First-principles data

We ran optB88-vdW//rev-vdW-DF2 on the reaction Ti(NH3)F4* → Ti(NH2)F4* + H* on N/Ti-terminated TiN(100) (remark: the same calculation in rev-vdW-DF2 missed its lab check) and found that its activation barrier from the adsorbed reactant is 1.49 eV. We ran RPBE//r2SCAN+rVV10 on the etch step (*Si)(*SiH)2SiH + HF(g) + H2O(g) → (*Si)(*SiH)SiHF + *SiH2 + H2O(g) (HF breaking the Si-Si chain bond, with H2O as the proton's relay) on Si(110), with one H on each top Si atom (1.25 nm² cell) (remark: not checked against measurements) and found that its co-adsorption energy of both molecules before reaction (negative if bound) is -0.26 eV, its reaction energy (from the separated reactants to the separated products) is 0.31 eV, its reaction energy (from the separated reactants to the adsorbed products, before desorption) is 0.29 eV and its desorption energy of the gaseous product is 0.03 eV. We ran r2SCAN ΔSCF on the Zn-Al pair (Zn_Ga–Al_Ga) in InGaZnO₄ (IGZO) (space group P2/m) (Ga and Zn ordered in rows, charge -1, atom: Zn with 5 O at 1.98 to 2.37 Å, part of the defect) (remark: such values missed their lab check, which had only other elements) and found that its core-level Zn 2p binding-energy shift (relative to the perfect crystal) is -0.52 eV, its initial-state part of the Zn 2p shift (relative to the perfect crystal) is -0.52 eV and its final-state (screening) part of the Zn 2p shift (relative to the perfect crystal) is 0.00 eV. When a Ga atom (bonded to 5 O; 3.73 Å from the defect) at interstitial H (charge +1; as a hydroxyl; nearest metals Zn at 2.2 Å, Zn at 2.5 Å, Zn at 2.5 Å, In at 2.7 Å and Zn at 3.1 Å) in amorphous In-Ga-Zn oxide (In:Ga:Zn = 1:1:2) is calculated with r²SCAN (remark: not checked against measurements; a learned potential made the glass; without the cell's charged background, about 0.2 eV higher per unit of positive charge; with the core hole its sign may differ), the initial-state Ga 1s binding-energy shift (relative to its element's mean in the defect-free film) is -0.40 eV and the initial-state Ga 1s binding-energy shift (relative to the same atom without the defect) is -0.03 eV. When an unsupported nanowire of diameter 0.45 nm with its axis along [110], made of Nb (niobium metal) (space group Im3̄m) (periodic cell containing 4 atoms) is calculated with PBEsol on rescaled r2SCAN geometries (remark: not checked against measurements; run without spin, though it may be magnetic), the excess energy over the bulk crystal (0 K) is 2.740 eV/atom and the excess energy per nominal surface area (0 K) is 2.73 J/m². When an O atom (bonded to 1 In and 2 Zn; to 1 In and 3 Zn without the defect; 1.54 Å from the defect) at an O vacancy holding two H (charge +2; as one H on metal and a hydroxyl; the missing O was bonded to 1 In, 1 Ga and 2 Zn; nearest metals Zn at 1.7 Å, Ga at 2.0 Å, Zn at 2.1 Å, In at 3.0 Å and Ga at 3.4 Å) in In-Ga-Zn oxide (amorphous, 3:1:2 metal atomic ratio) is calculated with LAK on r2SCAN geometries (remark: such values missed their lab check; a learned potential made the glass; includes a lasting rearrangement of the glass), the quadrupole coupling C_Q of ¹⁷O is 3.11 MHz. When gaseous ZrMeCl2⁺ (singlet, cation of: dichloro(methyl)zirconium) is calculated with ωB97X-D3(BJ), the Hirshfeld charge on the Zr atom is 1.07 e, the Hirshfeld charge on the methyl ligand is 0.00 e and the Hirshfeld charge on each Cl atom is -0.04 e. We ran LAK on r2SCAN geometries on a Ga atom (bonded to 4 O; 3.10 Å from the defect) at an O vacancy holding one H (charge -1; as H on metal; the missing O was bonded to 2 In, 1 Ga and 1 Zn; nearest metals Ga at 2.1 Å, In at 2.1 Å, Zn at 2.4 Å, In at 2.5 Å and In at 3.6 Å) in In-Ga-Zn oxide (amorphous, 3:2:1 metal atomic ratio) (remark: such values missed their lab check; a learned potential made the glass; metals trap two of the electrons, and in HSE06 such forms are almost never as stable as charge +1; includes a lasting rearrangement of the glass) and found that its quadrupole coupling C_Q of ⁷¹Ga is -10.4 MHz.